Simulation summary

formula & system & theory & remark & result \\
\hline
low-density a-InGaZnO₄ (ρ = 4.75 g/cm³) & O atom (bonded to 1 In and 3 Zn; 2.50 Å from the defect) at an O vacancy holding one H (charge -1; as H on metal; the missing O was bonded to 3 In; nearest metals In at 1.7 Å, In at 1.7 Å, In at 2.2 Å, Zn at 3.1 Å and Zn at 3.3 Å) & LAK on r2SCAN geometries & such values missed their lab check; a learned potential made the glass; it may ionize in a larger cell; metals trap two of the electrons, and in HSE06 such forms are almost never as stable as charge +1 & electric quadrupole coupling constant C_Q of the O-17 nucleus 2.41 MHz \\
indium zinc oxide (amorphous, 5 In per 1 Zn) & O atom (neighbours In at 2.06 Å (which has 5 O), Zn at 2.10 Å (4 O), Zn at 2.15 Å (5 O), In at 2.29 Å (5 O); 2.8 Å from the defect) at an O vacancy (charge +2; the missing O was bonded to 2 In and 1 Zn; nearest metals Zn at 2.3 Å, In at 2.5 Å, In at 2.9 Å, Zn at 3.2 Å and In at 3.2 Å) & HSE06 on r2SCAN geometries & such values missed their lab check; a learned potential made the glass & electric quadrupole coupling constant C_Q of the O-17 nucleus 3.56 MHz; quadrupole asymmetry parameter η 0.35 \\
gallium zinc oxide (amorphous, 1 Ga per 1 Zn) & O atom (bonded to 2 Ga and 1 Zn; 3.66 Å from the defect) at interstitial H (charge +1; as a hydroxyl; nearest metals Ga at 2.4 Å, Ga at 2.5 Å, Zn at 2.8 Å, Zn at 2.8 Å and Ga at 3.0 Å) & LAK on r2SCAN geometries & such values missed their lab check; a learned potential made the glass & electric quadrupole coupling constant C_Q of the O-17 nucleus 5.24 MHz \\
gallium zinc oxide (amorphous, 5 Ga per 1 Zn) & O atom (bonded to 3 Ga; 3.57 Å from the defect) at interstitial H (charge -1; as a hydroxyl; nearest metals Ga at 2.3 Å, Zn at 2.4 Å, Ga at 2.6 Å, Ga at 3.1 Å and Zn at 3.2 Å) & HSE06 on r2SCAN geometries & such values missed their lab check; a learned potential made the glass; metals trap two of the electrons & electric quadrupole coupling constant C_Q of the O-17 nucleus 5.92 MHz \\
amorphous In-Ga-Zn oxide (In:Ga:Zn = 1:1:2) & O atom (bonded to 1 In, 1 Ga and 1 Zn; to 2 In, 1 Ga and 1 Zn without the defect; 2.63 Å from the defect) at an O vacancy with one H 3.1 Å away (charge -1; as H on metal; the missing O was bonded to 1 In, 1 Ga and 2 Zn; the metals nearest to the vacant site are In at 1.7 Å, In at 2.1 Å, Zn at 2.2 Å, Ga at 2.7 Å and Zn at 3.2 Å) & LAK on r2SCAN geometries & such values missed their lab check; a learned potential made the glass; metals trap two of the electrons, and in HSE06 such forms are almost never as stable as charge +1; includes a lasting rearrangement of the glass; the sign means little, as η is near 1 & electric quadrupole coupling constant C_Q of the O-17 nucleus 3.08 MHz \\
amorphous In-Ga-Zn-O (In:Ga:Zn = 5:1:6) & O atom (bonded to 1 In and 2 Zn; to 2 In and 2 Zn without the defect; 3.91 Å from the defect) at interstitial H (charge -1; as H on metal; nearest metals Zn at 1.7 Å, In at 1.9 Å, Zn at 2.2 Å, Zn at 3.3 Å and In at 3.5 Å) & DFT (r2SCAN) & such values missed their lab check; a learned potential made the glass; usually not the lowest form at this charge & electric quadrupole coupling constant C_Q of the O-17 nucleus 3.51 MHz; quadrupole asymmetry parameter η 0.63 \\
amorphous In-Ga-Zn-O (In:Ga:Zn = 2:3:1) & O atom (bonded to 1 In and 2 Ga; 3.02 Å from the defect) at an O vacancy holding two H (charge +2; as one H on metal and a hydroxyl; the missing O was bonded to 2 In and 2 Ga; nearest metals Ga at 1.9 Å, Ga at 2.4 Å, In at 2.5 Å, In at 3.0 Å and In at 3.4 Å) & LAK on r2SCAN geometries & such values missed their lab check; a learned potential made the glass & electric quadrupole coupling constant C_Q of the O-17 nucleus 3.90 MHz \\
gallium zinc oxide (amorphous, 2 Ga per 1 Zn) & O atom (bonded to 2 Ga and 1 Zn; 3.51 Å from the defect) at an O vacancy (charge +2; the missing O was bonded to 2 Ga and 1 Zn; nearest metals Zn at 2.2 Å, Ga at 2.7 Å, Ga at 3.3 Å, Ga at 3.5 Å and Zn at 3.5 Å) & DFT (r2SCAN) & such values missed their lab check; a learned potential made the glass & electric quadrupole coupling constant C_Q of the O-17 nucleus 4.86 MHz; quadrupole asymmetry parameter η 0.75 \\
amorphous In-Ga-Zn-O (In:Ga:Zn = 1:3:6) & O atom (bonded to 1 In and 2 Zn at 1.89 to 2.02 Å), defect-free, quenched sample 7 & r2SCAN with semicore states & such values missed their lab check; a learned potential made the glass & electric quadrupole coupling constant C_Q of the O-17 nucleus 4.46 MHz \\
gallium zinc oxide (amorphous, 1 Ga per 5 Zn) & O atom (bonded to 4 Zn; 3.58 Å from the defect) at an O vacancy (charge 0; the missing O was bonded to 5 Zn; nearest metals Zn at 1.9 Å, Zn at 2.0 Å, Zn at 2.1 Å, Zn at 2.4 Å and Zn at 2.6 Å) & LAK on r2SCAN geometries & such values missed their lab check; a learned potential made the glass & electric quadrupole coupling constant C_Q of the O-17 nucleus -2.56 MHz \\
amorphous In-Ga-Zn oxide (In:Ga:Zn = 3:2:1) & O atom (bonded to 1 In, 1 Ga and 1 Zn; to 2 In and 1 Ga without the defect; 3.66 Å from the defect) at interstitial H (charge -1; as a hydroxyl; nearest metals Ga at 2.3 Å, Ga at 2.6 Å, Zn at 2.6 Å, Ga at 2.7 Å and In at 2.9 Å) & DFT (r2SCAN) & such values missed their lab check; a learned potential made the glass; it may ionize in a larger cell; metals trap two of the electrons, and in HSE06 such forms are almost never as stable as charge +1 & electric quadrupole coupling constant C_Q of the O-17 nucleus 4.00 MHz; quadrupole asymmetry parameter η 0.70 \\
amorphous In-Ga oxide (In:Ga = 2:1) & O atom (bonded to 1 In and 2 Ga; 2.91 Å from the defect) at an O vacancy (charge 0; the missing O was bonded to 2 In and 2 Ga; nearest metals Ga at 1.6 Å, In at 2.1 Å, Ga at 2.2 Å, In at 2.4 Å and Ga at 3.4 Å) & DFT (r2SCAN) & such values missed their lab check; a learned potential made the glass; the structure isn't a minimum in HSE06 & electric quadrupole coupling constant C_Q of the O-17 nucleus 6.28 MHz; quadrupole asymmetry parameter η 0.40 \\